First-principles data

Within rev-vdW-DF2, ring fragment cyclo[C(CH₃)(NCH₃)N(CH₃)SiH] on Ni/Si-terminated NiSi(010), axes b < a < c (remark: some starts fell apart, so it may be short-lived) is found to have a Si-N bond length within the adsorbate of 1.92 Å.